DFT results

crystal & space group & functional & net magnetization [Bohr magnetons per atom] \\
\hline
Li2WO4-IV & C2/c & r2SCAN+rVV10 & 0.0 \\
MoBr$_3$ & No. 167 & r2SCAN+rVV10 & 0.0 \\
Li$_3$MgPt$_2$Sb$_2$ & No. 122 & DFT (r2SCAN) & 0.0 \\
Cs$_2$Ga$_2$U$_3$O$_{13}$ & No. 166 & r2SCAN+U & 0.0 \\
CdI2-type VI$_2$ & - & r2SCAN+U+rVV10 & 0.0 \\
CuHS & No. 198 & HSEsol & 0.0 \\
Ta$_5$B$_3$N & No. 63 & DFT (r2SCAN) & 0.0 \\
KAlSeS & No. 24 & DFT-PBE & 0.0 \\